r²SCAN gives an O atom (bonded to 3 In and 1 Zn; 3.16 Å from the defect) at an O vacancy (charge +2; the missing O was bonded to 3 In and 1 Zn; nearest metals In at 2.3 Å, In at 2.5 Å, In at 2.6 Å, In at 2.8 Å and Zn at 2.9 Å) in amorphous In-Zn oxide (In:Zn = 2:1) (remark: not checked against measurements; a learned potential made the glass; includes a lasting rearrangement of the glass; without the cell's charged background, about 0.2 eV higher per unit of positive charge; with the core hole its sign may differ) an initial-state O 1s binding-energy shift (relative to its element's mean in the defect-free film) of 0.30 eV and an initial-state O 1s binding-energy shift (relative to the same atom without the defect) of -0.01 eV.
r²SCAN predicts that an O atom (bonded to 1 In, 1 Ga and 1 Zn; 2.54 Å from the defect) at interstitial H (charge -1; as H on metal; nearest metals Zn at 1.6 Å, In at 2.2 Å, Zn at 2.6 Å, Ga at 2.7 Å and Ga at 3.1 Å) in amorphous In-Ga-Zn-O (In:Ga:Zn = 1:3:6) (remark: not checked against measurements; a learned potential made the glass; usually not the lowest form at this charge; includes a lasting rearrangement of the glass; without the cell's charged background, about 0.2 eV higher per unit of positive charge; with the core hole its sign may differ) has an initial-state O 1s binding-energy shift (relative to its element's mean in the defect-free film) of -0.15 eV and an initial-state O 1s binding-energy shift (relative to the same atom without the defect) of -0.10 eV.
r²SCAN predicts that an O atom (bonded to 1 In and 3 Zn; 3.21 Å from the defect) at interstitial H (charge +1; as a hydroxyl; nearest metals Zn at 2.4 Å, Zn at 2.6 Å, Zn at 2.6 Å, Zn at 2.8 Å and Zn at 2.9 Å) in amorphous In-Zn-O with In:Zn = 1:5 (remark: not checked against measurements; a learned potential made the glass; includes a lasting rearrangement of the glass; without the cell's charged background, about 0.2 eV higher per unit of positive charge; with the core hole its sign may differ) has an initial-state O 1s binding-energy shift (relative to its element's mean in the defect-free film) of -0.03 eV and an initial-state O 1s binding-energy shift (relative to the same atom without the defect) of -0.20 eV.
r²SCAN gives an O atom (bonded to 1 In and 2 Ga; 2.60 Å from the defect) at interstitial H (charge -1; as H on metal; nearest metals In at 1.8 Å, In at 2.1 Å, In at 3.1 Å, Ga at 3.3 Å and Ga at 3.3 Å) in amorphous In-Ga-O with In:Ga = 1:1 (remark: not checked against measurements; a learned potential made the glass; usually not the lowest form at this charge; includes a lasting rearrangement of the glass; without the cell's charged background, about 0.2 eV higher per unit of positive charge; with the core hole its sign may differ) an initial-state O 1s binding-energy shift (relative to its element's mean in the defect-free film) of -0.35 eV and an initial-state O 1s binding-energy shift (relative to the same atom without the defect) of -0.10 eV.
r²SCAN predicts that an O atom (bonded to 1 In and 2 Ga; 2.96 Å from the defect) at interstitial H (charge -1; as a hydroxyl; nearest metals Ga at 2.3 Å, Ga at 2.8 Å, Ga at 2.8 Å, Ga at 2.8 Å and Ga at 3.2 Å) in amorphous In-Ga oxide (In:Ga = 1:5) (remark: not checked against measurements; a learned potential made the glass; the structure isn't a minimum in HSE06; metals trap two of the electrons, and in HSE06 such forms are almost never as stable as charge +1; without the cell's charged background, about 0.2 eV higher per unit of positive charge; with the core hole its sign may differ) has an initial-state O 1s binding-energy shift (relative to its element's mean in the defect-free film) of 0.20 eV and an initial-state O 1s binding-energy shift (relative to the same atom without the defect) of 0.09 eV.
r²SCAN gives an O atom (bonded to 1 In and 2 Ga; 3.04 Å from the defect) at an O vacancy holding one H (charge +1; as H on metal; the missing O was bonded to 2 In and 1 Ga; nearest metals Ga at 2.0 Å, In at 2.1 Å, In at 2.2 Å, In at 3.4 Å and In at 3.6 Å) in amorphous In-Ga-O with In:Ga = 2:1 (remark: not checked against measurements; a learned potential made the glass; includes a lasting rearrangement of the glass; without the cell's charged background, about 0.2 eV higher per unit of positive charge; with the core hole its sign may differ) an initial-state O 1s binding-energy shift (relative to its element's mean in the defect-free film) of 0.57 eV and an initial-state O 1s binding-energy shift (relative to the same atom without the defect) of 0.14 eV.
r²SCAN gives an O atom (bonded to 4 In; 3.90 Å from the defect) at an O vacancy (charge +2; the missing O was bonded to 4 In; nearest metals In at 2.3 Å, In at 2.7 Å, In at 2.7 Å, In at 2.8 Å and In at 3.4 Å) in amorphous In-Zn-O with In:Zn = 5:1 (remark: not checked against measurements; a learned potential made the glass; without the cell's charged background, about 0.2 eV higher per unit of positive charge; with the core hole its sign may differ) an initial-state O 1s binding-energy shift (relative to its element's mean in the defect-free film) of 0.02 eV and an initial-state O 1s binding-energy shift (relative to the same atom without the defect) of 0.05 eV.
r²SCAN gives an O atom (bonded to 2 In and 2 Zn; 3.56 Å from the defect) at an O vacancy holding one H (charge -1; as H on metal; the missing O was bonded to 4 Zn; nearest metals Zn at 1.7 Å, Zn at 1.8 Å, Zn at 2.3 Å, Zn at 3.2 Å and Zn at 3.4 Å) in amorphous In-Zn-O with In:Zn = 1:2 (remark: not checked against measurements; a learned potential made the glass; it may ionize in a larger cell; metals trap two of the electrons, and in HSE06 such forms are almost never as stable as charge +1; includes a lasting rearrangement of the glass; without the cell's charged background, about 0.2 eV higher per unit of positive charge; with the core hole its sign may differ) an initial-state O 1s binding-energy shift (relative to its element's mean in the defect-free film) of 0.17 eV and an initial-state O 1s binding-energy shift (relative to the same atom without the defect) of 0.20 eV.